First-principles data

Crystal; Symmetry; System; Functional; Result
BaZrO2; R3m; (11-20) surface, 7.5 Å film; GGA-PBEsol; density of states within about 0.2 eV of the Fermi level 0.660 states/eV per atom
Li3PS4; I-42m; (100) surface, 5.6 Å film; LDA; calculated smallest direct gap 2.543 eV
KLiS2Zn; #119; -; GGA-PBEsol; volume 20 Å³/atom
Fe3Co; Immm; -; GGA-PBEsol; formation energy 0.0 eV/atom
GeRb2Se3; #12; iodine at the selenium position (ISe) (site 1 of 3), 16.7% I doping; r²SCAN; largest spin moment on one atom 0.211 μB
ordered AlAs0.25P0.75; #215; -; PBE+D3(BJ); electron effective mass 0.30 m_e
O4RuTi; #109; -; GGA-PBE; density of states within about 0.4 eV of the Fermi level 0.465 states/eV per atom
HfN3Zr2(001) surface; #71; 19.3 Å thick film; GGA-PBEsol; density of states within about 0.2 eV of the Fermi level 0.389 states/eV per atom
normal spinel magnesium orthostannate; #227; vanadium at the tin position, 1 of 4 replaced; r²SCAN; "net spin moment of the cell 0.923 μB; largest spin moment on one atom 0.860 μB"
ordered TiSi0.5Ge0.5; #12; -; GGA-PBEsol; lowest optical phonon at the zone centre (negative if imaginary) 80.35 cm⁻¹
C5GeSi6; #8; neutral silicon-on-carbon antisite (SiC) (site 5 of 5), 24 atoms/cell; GGA-PBE; density of states within about 0.4 eV of the Fermi level 0.090 states/eV per atom
Li2NbO6Ta; #146; neutral vacancy on the niobium sublattice (VNb), 40 atoms/cell; r²SCAN; "net spin moment of the cell 5 μB; largest spin moment on one atom 0.932 μB"